First-principles data

Q: What does r2SCAN give for monoclinic NaSr<sub>2</sub>AcTe<sub>2</sub>Se<sub>2</sub> (P2/m) (+1% uniaxial deformation along [010])?
A: The ε<sub>s</sub> is 14.

Q: What does r2SCAN give for Bi2ScAlO6 (R-3)?
A: The minimum optical phonon frequency ω<sub>min</sub> at the Γ point (imaginary modes negative) is 89.30 cm⁻¹, the lattice thermal conductivity (κ<sub>xx</sub> + κ<sub>yy</sub> + κ<sub>zz</sub>)/3 at room temperature is 3.277 W/(m K), the in-plane (⊥ c) lattice thermal conductivity at room temperature is 3.154 W/(m K), the κ<sub>L</sub> along the c axis at room temperature is 3.524 W/(m K) and the mean κ<sub>lat</sub> of the monoisotopic crystal at room temperature is 3.278 W/(m K).